DFT results

At the HSE06 hybrid DFT level, a pair made of an Al-on-Hf substitution and a Si-on-Hf substitution (Al_Hf–Si_Hf) in orthorhombic hafnium dioxide (HfO2) (space group Pca21) (charge 0, spin 1/2, about C1 symmetry, nucleus: O with 1 Al at 1.95 Å and 2 Hf at 2.25 to 2.41 Å, with the most spin) (remark: a lower, rearranged state exists; the electron may be partly the host's own) shows a p contribution to the site's PAW-sphere spin magnetisation of 0.635 electrons.
At the HSE06 hybrid DFT level, Cr on Hf's site in HfZrO4 (space group Pc) (polar orthorhombic phase, Hf and Zr in alternate (001) planes, charge +1, spin 1/2, about C1 symmetry, nucleus: O with 1 Cr at 1.94 Å, 2 Zr at 2.17 to 2.30 Å and 1 Hf at 2.41 Å, 1.94 Å from the atom with the most spin) (remark: may be spin-contaminated) shows a p contribution to the site's PAW-sphere spin magnetisation of -0.014 electrons.
At the HSE06 hybrid DFT level, N on O's site next to Sn on In's site in bixbyite In2O3 (space group Ia-3) (charge +1, spin 1/2, on the In site with 6 O at a mean 2.18 Å, about C1 symmetry, nucleus: O with 4 In at 2.10 to 2.24 Å, 2.92 Å from the atom with the most spin) shows a p contribution to the site's PAW-sphere spin magnetisation of 0.031 electrons.
According to HSE06 hybrid DFT, a pair made of a Sc-on-Zr substitution and a Sc-on-Zr substitution (Sc_Zr–Sc_Zr) in m-zirconium oxide (charge -1, spin 1/2, about C1 symmetry, nucleus: O with 2 Zr at 2.02 to 2.13 Å and 1 Sc at 2.06 Å, 2.79 Å from the atom with the most spin) (remark: this charge is never the stable one) has a p contribution to the site's PAW-sphere spin magnetisation of 0.021 electrons.
At the HSE06 hybrid DFT level, a pair made of a Mg-on-Ga substitution and a native Ga interstitial (Mg_Ga–Ga_i) in β-gallia (charge +1, spin 1/2, on the Ga site with 6 O at a mean 2.00 Å, about C1 symmetry, nucleus: O with 3 Ga at 1.85 to 1.97 Å, 2.94 Å from the atom with the most spin) (remark: this charge is never the stable one) shows a p contribution to the site's PAW-sphere spin magnetisation of 0.059 electrons.
At the HSE06 hybrid DFT level, interstitial Ni in alpha-Al2O3 (space group R-3c) (charge +3, spin 1/2, about Ci symmetry, nucleus: O with 1 Ni at 1.85 Å and 4 Al at 1.92 to 2.20 Å, 1.85 Å from the atom with the most spin, mean of 2 alike) shows a p contribution to the site's PAW-sphere spin magnetisation of -0.007 electrons.
According to HSE06 hybrid DFT, Sb on N's site in wurtzite AlN (space group P63mc) (charge -1, spin 1/2, about Cs symmetry, nucleus: N with 4 Al at 1.86 to 1.92 Å, 1.92 Å from the atom with the most spin, mean of 2 alike) has a p contribution to the site's PAW-sphere spin magnetisation of 0.027 electrons.
According to HSE06 hybrid DFT, a pair made of a Be-on-Ga substitution and interstitial F (Be_Ga–F_i) in gallium mononitride (GaN) (charge -1, spin 1/2, about Cs symmetry, nucleus: N with 4 Ga at 1.92 to 1.97 Å, 2.75 Å from the atom with the most spin, mean of 2 alike) has a p contribution to the site's PAW-sphere spin magnetisation of 0.012 electrons.